First-principles data

r2SCAN predicts that SrIrCu3 in Cmcm has a reflectance at a wavelength of 450 nm of 50 %, a reflectance at a wavelength of 550 nm of 53 %, a reflectance at a wavelength of 633 nm of 52 % and a reflectance at a wavelength of 650 nm of 53 %.
r2SCAN gives Hf₂Zn₂In in Cmmm an interband contribution to ε2 at 3 eV of 15 and an interband contribution to ε2 at 5 eV of 11.
HSE06 predicts that FeTiWO₆ in P4₂nm has a largest sphere-integrated Fe moment magnitude of 3.50 μ_B.
r2SCAN predicts that NiAuZn in P2₁/m has a Ni 3d orbital occupancy per atom of 9.0, an occupied Ni 3d band center relative to the Fermi level of -1.36 eV, an Au 5d orbital occupancy per atom of 9.7, an occupied Au 5d band center relative to the Fermi level of -5.04 eV, a Zn 3d orbital occupancy per atom of 10 and an occupied Zn 3d band center relative to the Fermi level of -7.54 eV.
r2SCAN+rVV10 gives Sr₁₀Bi₃Sb₃ in P6̄2m a total DOS at the Fermi energy calculated with SOC of 0.04 per eV per atom.
r2SCAN+rVV10 gives C₇H₄EuO₅P in Pna2₁ a formation enthalpy of -1.03 eV per atom.
r2SCAN+rVV10 gives Fr₂Mg₃S₄ in Ibam an atomic volume of 28.4 Å3/atom.
r2SCAN predicts that La2CdIn in Fm-3m has a real part of the dielectric function at 633 nm of -1.9 and an absorptive part ε2 of the complex permittivity for 633 nm light of 21.
r2SCAN gives RbAgGeF₆ in P312 a Ge 4p orbital occupancy per atom of 0.7, an occupied Ge 4p band center relative to the valence band maximum of -5.81 eV, a F 2p orbital occupancy per atom of 5.6 and an occupied F 2p band center relative to the valence band maximum of -3.84 eV.
r2SCAN gives Ti2V4In3C3 in C2/c a Ti 3d orbital occupancy per atom of 2.9, an occupied Ti 3d band center relative to the Fermi level of -2.58 eV, a V 3d orbital occupancy per atom of 3.9, an occupied V 3d band center relative to the Fermi level of -2.46 eV, an In 5s orbital occupancy per atom of 1.1 and an occupied In 5s band center relative to the Fermi level of -5.99 eV.
r2SCAN predicts that Y₆NiZn₅ in Cmmm has a nickel electric field gradient (Vzz) of -0.88 ×10²¹ V/m², a Ni-site field-gradient asymmetry parameter of 0.40, an absolute value of eQV_zz/h at the nickel nucleus of 3.46 MHz and a maximum nickel nuclear quadrupole resonance (NQR) frequency of 1.78 MHz.
r2SCAN gives Ag₅ScF₈ in I4̄ an Ag 4d orbital occupancy per atom of 9.9, an occupied Ag 4d band center relative to the valence band maximum of -1.37 eV, a Sc 3d orbital occupancy per atom of 1.0, an occupied Sc 3d band center relative to the valence band maximum of -4.57 eV, a F 2p orbital occupancy per atom of 5.7 and an occupied F 2p band center relative to the valence band maximum of -3.91 eV.